Relaxed structures from a DFT study of S on C's site next to a vacancy of C in C (Fd-3m)

They can include metastable forms and reference structures, such as a clean host or a free molecule. Learned potentials proposed many of the starting structures, and made any amorphous part.

A periodic cell (C254S), relaxed in HSE06:
255
Lattice="-7.0907 7.0907 7.0907 7.0907 -7.0907 7.0907 7.0907 7.0907 -7.0907" pbc="T T T"
C 4.434 6.206 -4.434
C 5.32 5.317 -3.548
C 3.549 7.094 -3.546
C 4.432 4.428 -2.663
C 7.975 4.429 -2.654
C 2.665 6.209 -2.661
C 6.206 6.202 -2.662
C 4.434 7.977 -2.66
C 2.659 9.752 -2.655
C 9.723 2.662 -2.617
C 7.085 1.771 -1.769
C 5.317 3.541 -1.776
C 8.844 3.548 -1.753
C 3.547 5.313 -1.779
C 7.09 5.316 -1.775
C 1.774 7.093 -1.773
C 5.319 7.088 -1.777
C 3.547 8.863 -1.771
C 1.776 10.638 -1.765
C 10.593 1.769 -1.746
C 6.201 0.884 -0.884
C 9.729 0.884 -0.867
C 4.429 2.656 -0.887
C 7.965 2.659 -0.874
C 2.659 4.429 -0.888
C 6.202 4.425 -0.891
C 0.888 6.209 -0.884
C 4.431 6.193 -0.898
C 2.661 7.972 -0.887
C 0.896 9.75 -0.876
C 7.088 0 0.002
C 10.631 0.003 0.001
C 1.762 1.772 -0.01
C 5.314 1.77 0.001
C 8.851 1.773 0.012
C 3.543 3.542 -0.002
C 7.083 3.543 0.005
C 1.77 5.314 -0.002
C 5.317 5.306 -0.011
C -0.001 7.093 0.002
C 3.542 7.071 -0.019
C 1.788 8.854 0.016
C 0.007 10.638 0.004
C 6.208 -0.885 0.889
C 9.752 -0.884 0.887
C 0.882 0.884 0.879
C 4.429 0.883 0.887
C 7.972 0.888 0.893
C 11.521 0.888 0.885
C 2.653 2.657 0.881
C 6.199 2.658 0.89
C 9.746 2.661 0.892
C 0.884 4.429 0.887
C 4.429 4.427 0.883
C 7.975 4.431 0.889
C -0.889 6.209 0.893
C 2.653 6.194 0.881
C 6.206 6.185 0.867
C 4.428 7.935 0.86
C 0.885 7.973 0.889
C 2.699 9.73 0.927
C -0.883 9.752 0.887
C 0.9 11.515 0.894
C 5.321 7.064 1.731
C 7.11 -1.754 1.77
C 10.639 -1.77 1.771
C 1.776 -0.008 1.771
C 5.318 -0.002 1.775
C 8.868 0.007 1.775
C 12.41 0 1.769
C -0.001 1.77 1.769
C 3.542 1.77 1.77
C 7.087 1.774 1.777
C 10.636 1.775 1.774
C 1.77 3.542 1.771
C 5.315 3.544 1.773
C 8.861 3.547 1.776
C -0.007 5.313 1.775
C 3.541 5.313 1.769
C 7.087 5.317 1.768
C -1.774 7.094 1.777
C 1.753 7.071 1.77
C 3.566 8.748 1.794
C 0.001 8.863 1.775
C -1.77 10.639 1.77
C 1.798 10.618 1.791
C 0.007 12.405 1.771
C 9.754 -2.656 2.657
C 6.246 -2.632 2.656
C 0.896 -0.897 2.658
C 4.437 -0.891 2.665
C 7.988 -0.875 2.659
C -0.884 0.884 2.656
C 2.659 0.883 2.657
C 6.203 0.887 2.662
C 9.753 0.891 2.66
C -2.661 2.66 2.66
C 0.885 2.656 2.657
C 4.43 2.658 2.658
C 7.975 2.662 2.663
C -0.891 4.428 2.66
C 2.655 4.427 2.657
C 6.202 4.434 2.659
C -2.662 6.206 2.663
C 0.874 6.193 2.659
C 4.427 6.2 2.655
C 2.632 7.935 2.656
C -0.888 7.977 2.662
C 0.89 9.744 2.665
C -2.659 9.751 2.658
C -0.883 11.522 2.657
C 7.117 -3.503 3.549
C 8.875 -1.761 3.545
C 0.005 -0.006 3.543
C 3.547 -0.002 3.546
C 7.093 0.005 3.547
C -1.772 1.771 3.545
C 1.773 1.77 3.542
C 5.319 1.773 3.547
C 8.864 1.776 3.548
C -3.549 3.548 3.548
C -0.004 3.541 3.545
C 3.545 3.544 3.543
C 7.09 3.549 3.548
C -1.777 5.317 3.548
C 1.76 5.306 3.545
C 5.312 5.323 3.54
C -0.005 7.088 3.547
C 3.503 7.064 3.549
C -1.774 8.862 3.547
C 0.001 10.634 3.546
C 1.788 -1.789 3.554
C 5.322 -1.768 3.55
C 1.768 8.859 3.55
C 3.566 -3.567 3.661
C 6.183 -4.316 4.411
C 7.995 -2.639 4.434
C 2.661 -0.885 4.436
C 6.208 -0.881 4.436
C 0.888 0.884 4.429
C 4.434 0.887 4.431
C 7.979 0.89 4.434
C -0.887 2.656 4.431
C 2.662 2.658 4.427
C 6.207 2.662 4.435
C -2.662 4.431 4.435
C 0.881 4.425 4.43
C 4.431 4.434 4.43
C 7.973 4.44 4.434
C -0.89 6.202 4.434
C 2.639 6.185 4.434
C 6.186 6.23 4.414
C -2.662 7.974 4.435
C 0.88 7.973 4.436
C 4.316 7.998 4.411
C -0.888 9.747 4.431
C 4.428 -2.632 4.474
C 5.321 -3.503 5.345
C 8.864 -3.541 5.315
C 3.542 -1.754 5.338
C 7.095 -1.763 5.323
C 1.774 0 5.316
C 5.319 0.005 5.321
C 0.003 1.771 5.313
C 3.549 1.774 5.315
C 7.096 1.775 5.324
C -1.773 3.543 5.32
C 1.777 3.543 5.311
C 5.32 3.549 5.318
C -3.548 5.314 5.326
C -0.003 5.316 5.318
C 3.54 5.317 5.315
C 7.083 5.333 5.311
C -1.775 7.085 5.324
C 1.762 7.086 5.323
C 5.298 7.131 5.277
C -3.549 8.861 5.318
C 4.427 -4.427 6.209
C 7.96 -4.423 6.188
C 2.653 -2.654 6.215
C 6.206 -2.639 6.224
C 0.888 -0.888 6.2
C 4.431 -0.875 6.216
C -0.883 0.882 6.199
C 2.665 0.888 6.2
C 6.206 0.89 6.207
C -2.654 2.653 6.209
C 0.897 2.659 6.193
C 4.434 2.662 6.203
C -4.425 4.424 6.219
C -0.882 4.429 6.203
C 2.661 4.431 6.203
C 6.206 4.44 6.201
C -2.66 6.194 6.215
C 0.881 6.202 6.207
C 4.422 6.221 6.188
C -4.44 7.975 6.201
C 5.312 -5.312 7.086
C 3.541 -3.542 7.096
C 7.087 -3.541 7.092
C 1.77 -1.771 7.095
C 5.317 -1.761 7.103
C 0.005 -0.005 7.081
C 3.547 0.007 7.096
C -1.769 1.768 7.086
C 1.784 1.773 7.079
C 5.32 1.776 7.092
C -3.528 3.527 7.117
C 0.019 3.548 7.072
C 3.548 3.547 7.089
C -5.314 5.314 7.095
C -1.764 5.302 7.107
C 1.776 5.32 7.089
C 5.318 5.328 7.081
C -3.548 7.083 7.094
C 6.202 -4.431 7.975
C 4.429 -2.656 7.982
C 2.659 -0.884 7.98
C 0.905 0.884 7.957
C 4.432 0.891 7.981
C -0.845 2.662 7.951
C 2.663 2.661 7.974
C -2.64 4.391 8.018
C 0.896 4.437 7.972
C 4.433 4.437 7.972
C -4.425 6.19 7.984
C 6.206 6.208 7.969
C 0.026 1.769 8.822
C 5.315 -3.546 8.865
C 3.543 -1.77 8.867
C 1.773 0.003 8.859
C 3.546 1.775 8.864
C -1.658 3.524 8.885
C 1.778 3.549 8.86
C -3.528 5.292 8.882
C -0.908 0.907 9.635
C 0.87 -0.87 9.741
C 2.657 0.888 9.75
C 0.89 2.664 9.745
C 2.653 -2.653 9.752
C -4.391 4.391 9.769
S -2.216 2.216 10.193
C 1.762 -1.762 10.637
C -0.041 0.041 10.617
C 3.541 0 10.639
C 1.767 1.778 10.631
C 3.546 3.545 10.634
C 2.651 -0.883 11.525
C 0.86 0.904 11.504
C 2.657 2.659 11.521
C 1.757 0.007 12.402
C -0.041 1.792 12.368
C 0.882 -0.882 13.291
C -0.905 0.904 13.269
C -0.008 0.007 14.167

A periodic cell (C254S, charge -1, net moment 1 μB), relaxed in HSE06:
255
Lattice="-7.0907 7.0907 7.0907 7.0907 -7.0907 7.0907 7.0907 7.0907 -7.0907" pbc="T T T"
C 5.319 7.091 -5.321
C 4.434 6.205 -4.433
C 7.092 3.544 -3.545
C 5.32 5.317 -3.548
C 3.549 7.094 -3.546
C 4.432 4.428 -2.663
C 7.975 4.43 -2.655
C 2.665 6.209 -2.661
C 6.205 6.203 -2.661
C 4.433 7.978 -2.66
C 2.659 9.751 -2.656
C 9.727 2.665 -2.626
C 7.086 1.771 -1.77
C 10.603 1.766 -1.75
C 1.774 3.549 -1.774
C 5.317 3.541 -1.776
C 8.845 3.545 -1.755
C 3.547 5.314 -1.779
C 7.089 5.316 -1.775
C 1.774 7.093 -1.773
C 5.319 7.088 -1.776
C 3.547 8.863 -1.771
C 1.774 10.638 -1.767
C 6.201 0.885 -0.885
C 9.732 0.886 -0.868
C 4.429 2.656 -0.887
C 7.965 2.659 -0.875
C 2.659 4.429 -0.888
C 6.202 4.425 -0.89
C 0.887 6.208 -0.885
C 4.431 6.193 -0.897
C 2.66 7.973 -0.888
C 0.891 9.749 -0.881
C 7.088 0.001 0.002
C 10.632 0.001 0.002
C 1.767 1.773 -0.005
C 5.315 1.771 0.001
C 8.852 1.772 0.011
C -0.002 3.549 0.002
C 3.544 3.543 -0.001
C 7.084 3.543 0.005
C 1.771 5.315 -0.001
C 5.318 5.307 -0.011
C -0.001 7.093 0.002
C 3.545 7.073 -0.017
C 1.78 8.859 0.008
C 0.005 10.638 0.002
C 6.207 -0.884 0.888
C 9.752 -0.885 0.887
C 0.884 0.885 0.881
C 4.43 0.883 0.887
C 7.972 0.888 0.893
C 11.522 0.888 0.885
C 2.656 2.657 0.884
C 6.2 2.658 0.89
C 9.747 2.66 0.891
C 0.884 4.429 0.887
C 4.43 4.428 0.884
C 7.975 4.431 0.889
C -0.889 6.209 0.893
C 2.654 6.196 0.883
C 6.204 6.187 0.869
C 4.425 7.944 0.864
C 0.884 7.973 0.888
C 2.686 9.729 0.914
C -0.884 9.751 0.887
C 0.898 11.516 0.893
C 5.324 7.068 1.74
C 7.108 -1.755 1.773
C 10.638 -1.771 1.772
C 1.774 -0.006 1.771
C 5.318 -0.002 1.775
C 8.867 0.006 1.775
C -0.001 1.771 1.77
C 3.544 1.771 1.772
C 7.087 1.773 1.777
C 10.636 1.775 1.774
C 1.771 3.543 1.772
C 5.315 3.544 1.774
C 8.862 3.546 1.776
C -0.007 5.314 1.775
C 3.542 5.314 1.771
C 7.089 5.316 1.769
C -1.774 7.094 1.777
C 1.755 7.073 1.773
C 3.539 8.769 1.767
C 0.001 8.863 1.775
C -1.771 10.637 1.772
C 1.793 10.622 1.787
C 0.005 12.407 1.771
C 9.753 -2.656 2.658
C 6.237 -2.637 2.653
C 0.891 -0.891 2.66
C 4.435 -0.891 2.664
C 7.988 -0.875 2.659
C -0.886 0.885 2.657
C 2.659 0.883 2.658
C 6.203 0.887 2.662
C 9.753 0.891 2.66
C -2.66 2.66 2.66
C 0.885 2.656 2.657
C 4.431 2.658 2.659
C 7.976 2.661 2.662
C -0.891 4.428 2.66
C 2.656 4.428 2.658
C 6.202 4.433 2.659
C -2.661 6.205 2.662
C 0.875 6.193 2.659
C 4.428 6.202 2.656
C 2.636 7.944 2.653
C -0.888 7.978 2.661
C 0.89 9.745 2.664
C -2.659 9.75 2.659
C -0.884 11.522 2.658
C 1.78 -1.78 3.55
C 5.321 -1.771 3.549
C 8.874 -1.762 3.546
C 0.002 -0.003 3.543
C 3.547 -0.002 3.546
C 7.093 0.004 3.547
C -1.772 1.772 3.545
C 1.773 1.771 3.543
C 5.318 1.773 3.546
C 8.864 1.775 3.548
C -3.547 3.547 3.548
C -0.004 3.541 3.545
C 3.546 3.544 3.543
C 7.09 3.548 3.547
C -1.776 5.317 3.548
C 1.761 5.307 3.546
C 5.313 5.322 3.541
C -3.549 7.091 3.547
C -0.004 7.088 3.547
C -1.774 8.863 3.546
C 1.77 8.86 3.549
C 3.539 -3.54 3.64
C 7.112 -3.512 3.552
C 3.512 7.068 3.552
C 9.748 -4.432 4.43
C 6.21 -4.338 4.438
C 7.994 -2.642 4.432
C 2.66 -0.884 4.436
C 6.206 -0.882 4.434
C 0.887 0.885 4.429
C 4.433 0.887 4.431
C 7.978 0.889 4.433
C -0.888 2.657 4.431
C 2.662 2.658 4.428
C 6.205 2.661 4.433
C -2.661 4.431 4.435
C 0.881 4.425 4.43
C 4.431 4.433 4.43
C 7.974 4.437 4.434
C -0.889 6.203 4.433
C 2.641 6.187 4.432
C 6.19 6.225 4.418
C -2.662 7.976 4.433
C 0.882 7.974 4.434
C 4.337 7.971 4.438
C -0.888 9.747 4.431
C 4.425 -2.637 4.465
C 5.324 -3.512 5.341
C 3.545 -1.755 5.336
C 7.094 -1.765 5.322
C 1.774 0.001 5.316
C 5.319 0.004 5.321
C 0.002 1.771 5.314
C 3.549 1.773 5.315
C 7.093 1.775 5.321
C -1.773 3.544 5.32
C 1.777 3.543 5.312
C 5.319 3.548 5.318
C -3.547 5.316 5.324
C -0.003 5.316 5.318
C 3.541 5.316 5.317
C 7.084 5.33 5.312
C -1.775 7.088 5.321
C 1.764 7.087 5.322
C 5.297 7.118 5.291
C -3.549 8.862 5.318
C 4.428 -4.428 6.207
C 7.969 -4.428 6.197
C 2.654 -2.655 6.213
C 6.204 -2.642 6.222
C 0.887 -0.888 6.201
C 4.431 -0.875 6.216
C -0.884 0.884 6.201
C 2.665 0.888 6.2
C 6.205 0.889 6.206
C -2.655 2.655 6.209
C 0.897 2.659 6.194
C 4.434 2.661 6.204
C -4.426 4.425 6.217
C -0.883 4.43 6.203
C 2.661 4.431 6.203
C 6.205 4.437 6.203
C -2.659 6.199 6.209
C 0.883 6.203 6.206
C 4.427 6.212 6.197
C -4.438 7.975 6.203
C 5.313 -5.314 7.087
C 3.542 -3.543 7.095
C 1.771 -1.772 7.094
C 5.318 -1.762 7.102
C 0.004 -0.004 7.083
C 3.547 0.006 7.095
C -1.769 1.769 7.089
C 1.783 1.772 7.08
C 5.32 1.775 7.092
C -3.532 3.531 7.111
C 0.017 3.545 7.073
C 3.548 3.546 7.09
C -5.315 5.315 7.094
C -1.769 5.31 7.098
C 1.776 5.319 7.09
C 5.317 5.323 7.086
C -3.547 7.085 7.093
C 6.202 -4.432 7.976
C 4.43 -2.656 7.981
C 2.659 -0.885 7.98
C 0.903 0.886 7.96
C 4.432 0.891 7.981
C -0.854 2.665 7.955
C 2.663 2.66 7.975
C -2.638 4.404 8.005
C 0.894 4.436 7.973
C 4.434 4.434 7.975
C -4.426 6.192 7.984
C 6.205 6.206 7.972
C 0.022 1.766 8.831
C 5.315 -3.546 8.865
C 3.544 -1.771 8.866
C 1.774 0.001 8.86
C 3.546 1.775 8.864
C 1.776 3.548 8.861
C -1.679 3.551 8.858
C -3.532 5.298 8.877
C 0.878 -0.879 9.746
C -0.881 0.88 9.656
C 2.657 0.888 9.75
C 0.888 2.663 9.746
C 2.656 -2.657 9.752
C -4.405 4.404 9.771
S -2.216 2.216 10.193
C 1.767 -1.768 10.636
C -0.028 0.027 10.615
C 1.768 1.777 10.632
C 3.546 3.545 10.634
C 2.653 -0.884 11.524
C 0.866 0.9 11.509
C 1.76 0.006 12.403
C -0.028 1.794 12.382
C 0.883 -0.883 13.292
C -0.901 0.9 13.275
C -0.007 0.006 14.17

A periodic cell (C254S, charge -2), relaxed in HSE06:
255
Lattice="-7.0907 7.0907 7.0907 7.0907 -7.0907 7.0907 7.0907 7.0907 -7.0907" pbc="T T T"
C 7.093 5.317 -5.319
C 5.318 7.091 -5.32
C 6.206 4.431 -4.432
C 4.433 6.205 -4.433
C 7.092 3.544 -3.545
C 5.319 5.317 -3.547
C 3.549 7.094 -3.545
C 4.431 4.428 -2.663
C 7.974 4.432 -2.656
C 2.664 6.208 -2.661
C 6.204 6.204 -2.66
C 4.433 7.978 -2.659
C 2.659 9.751 -2.657
C 9.732 2.668 -2.636
C 3.543 1.772 -1.773
C 7.087 1.771 -1.77
C 10.613 1.764 -1.755
C 1.775 3.548 -1.772
C 5.317 3.541 -1.776
C 8.847 3.543 -1.758
C 3.547 5.314 -1.778
C 7.089 5.317 -1.774
C 1.774 7.093 -1.773
C 5.319 7.089 -1.775
C 3.546 8.864 -1.771
C 1.773 10.637 -1.769
C 2.655 0.885 -0.887
C 6.202 0.886 -0.886
C 9.735 0.889 -0.87
C 0.887 2.658 -0.885
C 4.43 2.657 -0.887
C 7.966 2.66 -0.876
C 2.66 4.43 -0.887
C 6.201 4.426 -0.89
C 0.886 6.207 -0.885
C 4.43 6.194 -0.896
C 2.658 7.974 -0.888
C 7.088 0.001 0.002
C 10.633 0 0.003
C 1.773 1.774 0.001
C 5.315 1.771 0.001
C 8.853 1.772 0.011
C -0.001 3.548 0.003
C 3.545 3.543 0
C 7.085 3.543 0.004
C 1.772 5.316 0
C 5.318 5.308 -0.01
C -0.002 7.093 0.002
C 3.547 7.076 -0.015
C 1.771 8.864 -0.001
C 0.003 10.637 0.001
C 6.206 -0.884 0.887
C 9.751 -0.885 0.888
C 0.885 0.885 0.883
C 4.43 0.884 0.887
C 7.972 0.889 0.892
C 11.522 0.888 0.885
C 2.659 2.657 0.887
C 6.2 2.659 0.89
C 9.747 2.66 0.89
C 0.884 4.43 0.888
C 4.43 4.429 0.885
C 7.975 4.43 0.889
C -0.889 6.208 0.892
C 2.656 6.199 0.884
C 6.201 6.189 0.872
C 0.883 7.975 0.887
C 4.422 7.954 0.87
C 2.673 9.728 0.901
C -0.885 9.751 0.887
C 0.895 11.517 0.892
C 3.515 8.791 1.743
C 7.105 -1.757 1.775
C 10.637 -1.772 1.773
C 1.773 -0.003 1.772
C 5.317 -0.002 1.774
C 8.867 0.006 1.775
C -0.001 1.772 1.771
C 3.545 1.771 1.774
C 7.087 1.773 1.777
C 10.637 1.774 1.774
C -1.775 3.544 1.774
C 1.772 3.543 1.773
C 5.316 3.545 1.774
C 8.863 3.545 1.775
C -0.006 5.314 1.775
C 3.544 5.315 1.772
C 7.09 5.315 1.771
C -1.773 7.094 1.777
C 1.757 7.076 1.775
C 5.327 7.074 1.751
C 0.001 8.864 1.774
C -1.772 10.636 1.773
C 1.787 10.627 1.782
C 2.673 -2.673 2.681
C 9.752 -2.657 2.658
C 6.226 -2.642 2.65
C 0.885 -0.886 2.661
C 4.434 -0.891 2.662
C 7.987 -0.876 2.659
C -0.887 0.887 2.658
C 2.659 0.884 2.659
C 6.203 0.887 2.661
C 9.752 0.89 2.66
C -2.66 2.659 2.66
C 0.885 2.657 2.658
C 4.431 2.658 2.659
C 7.976 2.66 2.662
C -0.891 4.428 2.66
C 2.657 4.429 2.658
C 6.202 4.433 2.66
C -2.661 6.205 2.662
C 0.876 6.194 2.659
C 4.429 6.205 2.657
C -0.887 7.978 2.661
C 2.642 7.954 2.65
C -2.659 9.75 2.659
C 0.89 9.747 2.662
C 1.771 -1.772 3.545
C 5.32 -1.773 3.548
C 8.873 -1.763 3.547
C -0.001 0.001 3.543
C 3.546 -0.002 3.546
C 7.092 0.003 3.547
C -1.773 1.772 3.545
C 1.773 1.771 3.544
C 5.318 1.773 3.546
C 8.864 1.775 3.547
C -3.546 3.545 3.547
C -0.004 3.541 3.546
C 3.546 3.545 3.544
C 7.09 3.547 3.547
C -1.775 5.317 3.547
C 1.762 5.308 3.547
C 5.315 5.322 3.543
C -3.548 7.091 3.547
C -0.003 7.089 3.547
C -1.774 8.863 3.546
C 1.773 8.861 3.548
C -3.545 10.635 3.544
C 3.515 -3.515 3.618
C 7.107 -3.523 3.555
C 3.522 7.074 3.555
C 9.748 -4.432 4.431
C 7.992 -2.644 4.43
C 2.658 -0.884 4.435
C 6.205 -0.884 4.433
C 0.886 0.886 4.43
C 4.433 0.887 4.431
C 7.977 0.888 4.432
C -0.888 2.657 4.432
C 2.662 2.659 4.428
C 6.203 2.66 4.432
C -2.66 4.431 4.434
C 0.882 4.426 4.43
C 4.431 4.433 4.431
C 7.976 4.435 4.433
C -0.889 6.204 4.432
C 2.644 6.189 4.43
C 6.195 6.219 4.423
C -2.661 7.977 4.432
C 0.883 7.976 4.433
C -0.887 9.748 4.431
C 6.234 -4.359 4.462
C 4.422 -2.642 4.455
C 4.359 7.947 4.462
C 7.076 -5.297 5.304
C 5.327 -3.523 5.336
C 3.547 -1.757 5.333
C 7.093 -1.767 5.321
C 1.774 0.001 5.316
C 5.319 0.003 5.32
C 0.001 1.772 5.316
C 3.549 1.773 5.315
C 7.09 1.775 5.318
C -1.773 3.544 5.32
C 1.776 3.543 5.313
C 5.318 3.547 5.318
C -3.547 5.317 5.322
C -0.003 5.317 5.317
C 3.542 5.315 5.318
C 7.085 5.327 5.313
C -1.776 7.091 5.318
C 1.767 7.088 5.321
C 5.296 7.105 5.304
C 4.429 -4.429 6.204
C 2.656 -2.656 6.21
C 6.201 -2.644 6.22
C 0.886 -0.887 6.203
C 4.43 -0.876 6.215
C -0.886 0.885 6.202
C 2.664 0.889 6.201
C 6.204 0.888 6.205
C -2.657 2.656 6.209
C 0.896 2.66 6.195
C 4.433 2.66 6.204
C 7.976 2.657 6.204
C -4.427 4.427 6.214
C -0.884 4.432 6.202
C 2.661 4.43 6.203
C 6.205 4.435 6.204
C -2.658 6.205 6.204
C 0.884 6.204 6.205
C 4.432 6.203 6.206
C 5.315 -5.316 7.087
C 3.544 -3.544 7.094
C 1.772 -1.772 7.093
C 5.318 -1.763 7.101
C 0.002 -0.003 7.086
C 3.547 0.006 7.095
C -1.771 1.77 7.092
C 1.782 1.772 7.081
C 5.319 1.775 7.092
C -3.537 3.536 7.106
C 0.014 3.543 7.076
C 3.547 3.545 7.091
C -5.316 5.316 7.093
C -1.774 5.319 7.09
C 1.774 5.318 7.091
C 5.316 5.317 7.092
C -3.547 7.087 7.092
C 6.202 -4.432 7.976
C 4.43 -2.657 7.98
C 2.66 -0.885 7.98
C 0.901 0.889 7.963
C 4.431 0.89 7.981
C -0.864 2.668 7.961
C 2.661 2.66 7.976
C -2.638 4.417 7.992
C 0.891 4.434 7.975
C 4.434 4.431 7.978
C -4.427 6.195 7.982
C 6.205 6.205 7.974
C 0.017 1.764 8.841
C -1.701 3.575 8.834
C 3.545 -1.772 8.866
C 1.775 0 8.861
C 3.545 1.774 8.865
C 1.775 3.546 8.863
C -3.537 5.303 8.873
C -0.857 0.856 9.678
C 0.885 2.661 9.748
C 2.659 -2.66 9.753
C 0.887 -0.888 9.751
C 2.657 0.888 9.75
S -2.216 2.216 10.194
C 1.773 -1.774 10.635
C -0.015 0.014 10.615
C 1.768 1.775 10.634
C 2.655 -0.886 11.524
C 0.871 0.895 11.514
C 1.763 0.005 12.404
C 0.884 -0.884 13.293
C -0.896 0.895 13.281
C -0.006 0.005 14.173
